Calculated properties

rhombohedral Ir$_3$Sc$_4$ (space group R-3m, No. 166) | PBEsol | volume: 18.2 Å³ per atom
InBAsSb (space group P4/mmm) | SCAN | density of states within about 0.2 eV of the Fermi level: 0.446 states/eV per atom | mean Fermi velocity: 10.37 10⁵ m/s